First-principles data

Mo3N20 [I41/amd]
functional: DFT-r2SCAN
total magnetic moment per atom: 0.00 μ_B/atom